Crystal, Space group, Method, Stiffness matrix element C44 [GPa], Stiffness matrix element C55 [GPa], Stiffness matrix element C66 [GPa], Stiffness matrix element C15 [GPa], Stiffness matrix element C25 [GPa], Stiffness matrix element C35 [GPa]
Y4Zn, C2/m, r2SCAN, 36.4, 12.3, 35.6, 8.2, -0.7, -12.8